HSE06 gives Mn on B's site in BN in F-43m (charge +1, spin 1/2, about D2d symmetry, nucleus: B with 4 N at 1.56 to 1.57 Å, 3.62 Å from the atom with the most spin, mean of 4 alike) a nuclear quadrupole coupling constant of ¹¹B of -0.12 MHz and a spin density integrated over the atom's Voronoi cell of 0.000 electrons.